Calculated properties

* beta-Y2Si2O7 [C2/m]: LDA (remark: doubtful: it includes the strain energy of another functional's geometry) formation energy -3.61 eV per atom
* Cu3S4 [Fd-3m]: PBEsol formation energy -0.08 eV per atom
* tetragonal CoNiSi4 [P4/mmm, no. 123]: PBE (remark: doubtful: it includes the strain energy of another functional's geometry) formation energy -0.44 eV per atom
* monoclinic YScIn2N4 [Cm, no. 8]: r2SCAN (remark: doubtful: it includes the strain energy of another functional's geometry) formation energy -1.00 eV per atom
* monoclinic VMoH [Cm, no. 8]: PBEsol (remark: doubtful: it includes the strain energy of another functional's geometry) formation energy -0.14 eV per atom
* rhombohedral TiBiRu2O6 [R3, no. 146]: PBE formation energy -1.33 eV per atom
* MnP-type palladium monogermanide [Pnma, no. 62]: PBEsol formation energy -0.51 eV per atom
* monoclinic Mg2Ge2AsP3 [C2, no. 5]: PBE formation energy -0.32 eV per atom
* monoclinic WMoSe4 [Pm, no. 6]: SevenNet-0+D3(BJ) (machine-learned potential) formation energy -0.70 eV per atom
* orthorhombic CdHg3Se2Te2 [Cmm2, no. 35]: MACE-MPA-0 (machine-learned potential) formation energy -0.28 eV per atom
* WTe2 [Pmn21], sheet, 1 layer: LDA (remark: doubtful: it includes the strain energy of another functional's geometry) formation energy 0.03 eV per atom
* MgHfTiO5 [Amm2]: PBEsol formation energy -3.26 eV per atom
* orthorhombic lead monoselenide (PbSe) [Cmcm, no. 63]: PET-MAD-S 1.6 (machine-learned potential) (remark: doubtful: it includes the strain energy of another functional's geometry) formation energy -0.65 eV per atom [observed: PbSe (Fm-3m): formation enthalpy = -98.5 kJ/mol (298.15 K)]
* monoclinic Ni2GeSi [P21, no. 4]: PBE formation energy -0.27 eV per atom
* monoclinic HfO2 [P21/c]: r2SCAN (remark: doubtful: it includes the strain energy of another functional's geometry) formation energy -3.93 eV per atom [observed: formation enthalpy = -1113 kJ/mol (monoclinic, 298 K)]
* cubic Ga4SbP3 [P-43m, no. 215]: MACE-MPA-0 (machine-learned potential) formation energy -0.31 eV per atom